Calculated properties

With HLE17, we obtain for PbZn3S2Se2 (space group Cmm2, No. 35) an average electron effective mass of 0.34 m_0.
Calculations on 6H-zinc(II) sulfide (-3% uniaxial strain along [11-20]) with r2SCAN yield an average electron effective mass of 0.20 m_0. In the lab, unstrained ZnS (phase not stated) shows an electron mass of 0.28 m_e (300 K).
With r2SCAN, we obtain for LaInGeN2O2 (space group P3m1) an average electron effective mass of 0.37 m_0.
Calculations on GaBr2 (gallium(II) bromide) (space group C2/m, No. 12) (at 6 GPa) with r²SCAN+rVV10 yield an average electron effective mass of 0.33 m_0.